Computed values

- Ru-on-Ru(0001) thermal ALD (Ru(EtCp)(dmpd) → O₃), doses: 10 Pa for 2 s then 100 Pa for 10 s, with 5 s purges, dmpd: 2,4-dimethylpentadienyl: a mean-field microkinetic model on r2SCAN+rVV10//rev-vdW-DF2 (worse than guessing on published processes) (remark: this model missed its lab check; the model has no sink for the precursor's carbon, so any that stays limits growth) lower bound of the atomic layer deposition temperature window, scanned over 50–400 °C 375 °C